First-principles data

formula  space group  theory  remark  result
ScZr5  Cmmm, #65  r²SCAN  -  bare plasma frequency ω_pl 4.37 eV; rms band velocity at the Fermi level 3.40 ×10⁵ m/s; λ × ρ_0 9.64 ×10⁻¹⁶ Ω m²; ω_p,min 4.28 eV; largest intraband plasma frequency 4.45 eV; resistivity × MFP along the best axis 9.10 ×10⁻¹⁶ Ω m²
CuSc5Te8  F-43m, #216  r2SCAN+rVV10  -  number of electrons in occupied 3d states per Cu atom 9.8; occupied Cu 3d band centre relative to the VBM -1.68 eV; number of electrons in occupied 3d states per Sc atom 1.6; occupied Sc 3d band centre relative to the VBM -2.19 eV; number of electrons in occupied 5s states per Te atom 1.8; occupied Te 5s band centre relative to the VBM -10.75 eV
RbAc2CoO5  P4/mbm, #127  r2SCAN+U  -  average atomic basin volume of rubidium from Bader analysis 23.2 Å³; average atomic basin volume of cobalt from Bader analysis 12.1 Å³; average atomic basin volume of actinium from Bader analysis 20.8 Å³; average atomic basin volume of oxygen from Bader analysis 14.4 Å³
hexagonal FeInO3  -  GW (G0W0 from r2SCAN)  -  calculated smallest direct gap 2.47 eV; calculated band-gap energy (incl. SOC) 2.44 eV; QP renormalization factor Z_VBM 0.68; QP renormalization factor Z_CBM 0.66
Yb2Ti(BO3)2  C2/m, #12  r2SCAN+U  -  average spin moment per Ti atom including induced moments 2 Bohr magnetons
Zr3NiCu2Al3  P-62m, #189  r²SCAN  metallic, and in good metals electrons carry most of the heat  carrier thermal conductivity at 300 K according to the Wiedemann–Franz law 13 W/(m·K); Pugh's ratio B/G 1.75; longitudinal sound velocity v_L 6.27 km/s; shear wave velocity 3.57 km/s; mean sound velocity v_m 3.97 km/s; Θ_D 466 K; minimum lattice thermal conductivity 1.2 W/(m·K)
CsZnBe2F8  R-3, #148  HSE  -  calculated smallest direct gap 0.57 eV
RbTmGeTe3  P21/m, #11  r2SCAN+rVV10  -  electron mass parallel to the b-axis 0.13 m₀; m_e* at 5° from the (100) plane normal 1.5 m₀; electron effective mass at 5° from the c axis 5.6 m₀
YZrZn3  Cmcm, #63  r²SCAN  -  average atomic basin volume of yttrium from Bader analysis 16.1 Å³; average atomic basin volume of zirconium from Bader analysis 18.2 Å³; average atomic basin volume of zinc from Bader analysis 21.0 Å³
LaCe2GeN5  I4/mcm, #140  r²SCAN  -  electron effective mass 12.00 m₀
TlAs3O8  P-3, #147  HSE  -  calculated smallest direct gap 4.59 eV; calculated band-gap energy (incl. SOC) 3.55 eV; calculated smallest direct gap including spin–orbit coupling (SOC) 4.58 eV
Pd4Au4Bi  I4/mmm, #139  r²SCAN  -  elastic stiffness C11 208 GPa; elastic stiffness C12 104 GPa; elastic stiffness C13 135 GPa; elastic stiffness C33 174 GPa; elastic stiffness C44 33.1 GPa; elastic stiffness C66 14.5 GPa